Calculated properties

Calculations on CHf2N [Fd-3m] with r²SCAN yield a magnetic moment per atom of 0.00 μ_B/atom.

In experiments on CdIn2Se4 (phase not stated), the band gap is 1.55 eV (298 K). Calculations on spinel cadmium indium selenide with DD-r2SCANH with spin-orbit coupling yield a calculated energy gap of 1.38 eV.

Calculations on wolframite indium orthotantalate with HSE yield a magnetic moment per atom of 0.00 μ_B/atom.

With GGA-PBEsol, we obtain for KSe6Zr5 [P-6m2] a magnetic moment per atom of 0.00 μ_B/atom.